Calculated properties

| Compound | Space group | System | Functional | Remark | Result |
|---|---|---|---|---|---|
| amorphous In-Ga-Zn-O (In:Ga:Zn = 5:1:6) | - | Zn atom (neighbours O at 1.97, 1.97, 1.98 and 2.01 Å; nearest metal Zn at 2.84 Å; 2.41 Å from the defect) at interstitial H (charge +1; as a hydroxyl; nearest metals Zn at 2.4 Å, In at 2.5 Å, In at 2.6 Å, In at 2.7 Å and In at 3.0 Å) | LAK on r²SCAN geometries | such values missed their lab check; a learned potential made the glass; the structure isn't a minimum in HSE06 | ⁶⁷Zn quadrupole coupling constant (C_Q) 31.4 MHz; EFG tensor asymmetry 0.22 |
| alpha-GaN | - | Tc on Ga's site, charge +2, spin 1, about C3v symmetry, nucleus: Tc with 4 N at 1.90 to 1.92 Å, part of the defect and with the most spin | r²SCAN on HSE06 geometries | transition-metal guests' couplings missed their lab check; the orbital term is left out, and may be large | ⁹⁹Tc Fermi contact coupling -242 MHz; technetium-99 anisotropic hyperfine coupling b (A∥ = a + 2b) 9.44 MHz |
| Mo3Si | No. 223 | helium trapped by the molybdenum vacancy, 2 Mo and 4 Si around the helium atom | PBEsol on rescaled r²SCAN geometries | not checked against measurements | binding energy Eb between the vacancy and the He interstitial (zero-point vibrations omitted, positive if binding is favourable) 4.08 eV; Eb(He–vacancy) for interstitial He (positive = bound, incl. r²SCAN ZPE) 4.08 eV |
| amorphous InZnO_x (In/Zn = 5/1) | - | In atom (bonded to 5 O; 2.74 Å from the defect) at an O vacancy holding two H (charge +2; as one H on metal and a hydroxyl; the missing O was bonded to 3 In; nearest metals In at 2.0 Å, In at 2.1 Å, In at 2.3 Å, Zn at 3.4 Å and In at 3.6 Å) | DFT (r2SCAN) | not checked against measurements; a learned potential made the glass; without the cell's charged background, about 0.2 eV higher per unit of positive charge; with the core hole its sign may differ | In 1s BE shift (initial state only) vs. mean In BE of the defect-free film -0.10 eV; initial-state In 1s core-level binding energy shift relative to the same atom in the defect-free structure 0.10 eV |